Computed values

Compound & Symmetry & Theory & States at the Fermi level [per eV per atom] \\
\hline
trigonal LaMgPd₂Zn₂ & P-3m1 & DFT (r2SCAN) & 0.40 \\
orthorhombic V₄FeRu₃ & Pmmm & DFT (r2SCAN) & 0.98 \\
Sr2AuGa3Sn4 & P-4m2 & DFT (r2SCAN) & 0.26 \\
Rb2Cd3ZnF12 & R-3m & DFT (r2SCAN) & 0.24 \\
monoclinic Ta₂Nb₄C₃As₃ & C2/c & DFT (r2SCAN) & 0.31 \\
monoclinic Sc₅ZrSb₆ & C2/m & r²SCAN+rVV10 & 0.25 \\
tetragonal LaNiIrGe₂ & P4/nmm & DFT (r2SCAN) & 0.36 \\
Au4In2SnBi & Fmmm & DFT (r2SCAN) & 0.38 \\
NiNSe & P21/c & r²SCAN+rVV10 & 0.41 \\
orthorhombic Sc₃Ru & Immm & DFT (r2SCAN) & 0.83 \\
Ag2CoF5 & Pbam & r²SCAN+U+rVV10 & 0.58 \\
cubic In₇Bi & Fm-3m & DFT (r2SCAN) & 0.43 \\
Sc5MoRu6 & Immm & DFT (r2SCAN) & 0.45 \\
Sc2Pt & P-62m & DFT (r2SCAN) & 1.04 \\
hexagonal Nb₂V₃Ir & P6₃/mmc & DFT (r2SCAN) & 0.89 \\
MgAgIn2 & R-3m & DFT (r2SCAN) & 0.35 \\